First-principles data

Task: estimate the DFT-r2SCAN result for TlAg$_2$AlF$_6$ (R$\bar{3}$, No. 148).
Answer: V$_{zz}$(Tl) 4.79 ×10²¹ V/m², Tl-site field-gradient asymmetry parameter 0.00, V$_{zz}$(Ag) 7.65 ×10²¹ V/m², Ag-site field-gradient asymmetry parameter 0.00, V$_{zz}$(Al) 0.075 ×10²¹ V/m² and Al-site field-gradient asymmetry parameter 0.00